Computed values

1. Ta-Re-Co-Al compound Ta2ReCoAl2 (C2/m): DFT (r2SCAN) compression modulus 217 GPa
2. ytterbium zirconium nitride (Yb4ZrN4) (C2/m), (31-2) slab: DFT (r2SCAN) surface energy γ 0.99 J m⁻²
3. lithium zinc sulfide (Li4Zn3S5) (P-4m2): DFT (r2SCAN) magnetic moment 0.00 Bohr magnetons per atom
4. scandium niobium carbide (ScNbC2) (R-3m), (10-14) slab: r2SCAN+rVV10 surface energy γ 1.80 J m⁻²
5. magnesium manganese oxide (Mg3MnO4) (Cmmm): r2SCAN+U largest site-resolved magnetic moment 4.22 Bohr magnetons, saturation magnetisation μ_0M_s 0.00 T, energy by which FM order is favored over the best competing order -27 meV per magnetic atom
6. barium zirconium oxide (BaZrO3) (P6_3/mmc): DFT (r2SCAN) density 5.94 g/cc, decomposition energy ΔEd (compound minus competing phases) 66 meV/atom, cohesive energy (E_coh) 6.78 eV atom⁻¹ [experiment: BaZrO3 (Pm-3m): density = 6.26 g/cm³ (pycnometry)]
7. sodium titanium oxide (NaTi5O8) (C2/m): DFT (r2SCAN) density 4.13 g/cc, decomposition energy ΔEd (compound minus competing phases) 71 meV/atom, cohesive energy (E_coh) 6.35 eV atom⁻¹, N(EF) 0.30 per eV per atom
8. strontium neodymium gallium oxide (SrNd2Ga2O7) (P4_2/mnm): DFT (r2SCAN) (remark: 4f moments left out) magnetic moment 0.00 Bohr magnetons per atom
9. Tl2Mg24Te13Se13 (R3): HSEsol magnetic moment 0.00 Bohr magnetons per atom
10. Lu2SnS4 (Pnma), (101) surface: DFT (r2SCAN) ΔE_ads of undissociated H2 at the r²SCAN level -0.26 eV
11. Pt2PdSi (Cmcm): DFT (r2SCAN) density 14.20 g/cc, decomposition energy ΔEd (compound minus competing phases) -3 meV/atom, cohesive energy (E_coh) 5.64 eV atom⁻¹, N(EF) 0.35 per eV per atom
12. ZnGaAlSiN4 (Pc), start: r²SCAN: GW (G0W0 from r2SCAN) calculated band-gap energy 5.15 eV
13. PdSn2 (Pm-3m): DFT (r2SCAN) magnetic moment 0.00 Bohr magnetons per atom
14. ordered In0.75Al0.25N (P3m1): DFT (r2SCAN) volume per atom 14.3 A^3/atom
15. HfGe4O10 (Pbcn): DFT (r2SCAN) ΔEf -2.18 eV atom⁻¹
16. AcSBr (R-3m): r2SCAN+rVV10 ⟨γ⟩_Wulff 0.32 J m⁻², surface area fraction of the dominant form on the equilibrium crystal shape 51 %, flatness of the equilibrium crystal habit 2.26, elongation of the equilibrium morphology 1, E_f of a 5 nm nanoparticle -2.375 eV atom⁻¹
17. Zn2PCl (Pna2_1), (011) slab: DFT (r2SCAN) surface energy γ 0.33 J m⁻²
18. calcium platinum oxide (Ca2Pt3O8) (R-3m): hybrid DFT (HSE06) calculated smallest direct band-gap energy Eg,dir 3.07 eV
19. sodium yttrium gallium sulfide (NaY4GaS4) (I4/m), (001) slab: RPBE (remark: on (001), N next to Y, H to Ga and Y) RPBE activation energy for NH3 dissociation from the gas phase 0.16 eV, dissociation barrier of adsorbed NH3 (RPBE) 0.85 eV, RPBE energy of the NH3 dissociation transition state relative to the gas-phase molecule and clean surface 0.16 eV, RPBE dissociative adsorption energy of NH3 (adjacent fragments) -0.79 eV
20. gallium titanium nitride (GaTi3N3) (P4/nmm): DFT (r2SCAN) ΔEf -1.54 eV atom⁻¹
21. indium aluminum oxide (InAlO3) (Pnma): DFT (r2SCAN) density 6.45 g/cc, decomposition energy ΔEd (compound minus competing phases) 48 meV/atom, cohesive energy (E_coh) 5.43 eV atom⁻¹
22. RbBa2HfTaO7 (P4/mmm): hybrid DFT (HSE06) calculated band-gap energy 2.67 eV
23. titanium molybdenum silicide (Ti2MoSi) (F-43m): DFT (r2SCAN) density 6.11 g/cc, decomposition energy ΔEd (compound minus competing phases) 268 meV/atom, cohesive energy (E_coh) 5.23 eV atom⁻¹, N(EF) 0.58 per eV per atom
24. yttrium iron molybdenum oxide (Y18FeMo5O36) (P-3): r2SCAN+U Young's modulus 162 GPa
25. HfAs2O5 (C2/c): DFT (r2SCAN) density 5.91 g/cc, decomposition energy ΔEd (compound minus competing phases) 39 meV/atom, cohesive energy (E_coh) 5.47 eV atom⁻¹
26. anti-Th3P4-type La4Sb3: r2SCAN+rVV10 density 6.75 g/cc, decomposition energy ΔEd (compound minus competing phases) -1 meV/atom, cohesive energy (E_coh) 4.93 eV atom⁻¹, N(EF) 1.14 per eV per atom
27. La-Sn compound La5Sn4 (Pnma): DFT (r2SCAN) (remark: the magnetic order is undecided) magnetic moment 0.09 Bohr magnetons per atom
28. zinc beryllium telluride (ZnBe2Te3) (Cmc2_1): r2SCAN+rVV10 shear modulus μ 36 GPa, Young's modulus 88 GPa
29. Sr-Ni-Cu compound Sr3NiCu2 (Pnma), (101) slab, non-spin-polarized: DFT (r2SCAN) WF 2.30 eV
30. tantalum germanide (Ta3Ge) (P4_2/n): r2SCAN+rVV10 contribution of {001} to the surface area of the equilibrium crystal shape (ECS) 4 %
31. Na2Gd2HfSi3O12 (Ibca): hybrid DFT (HSE06) calculated band-gap energy 5.29 eV
32. gold scandium oxide (AuScO2) (R-3m): DD-r2SCANH with spin-orbit coupling DD-r²SCANH Eg(min. direct) − Eg(fundamental) 0.00 eV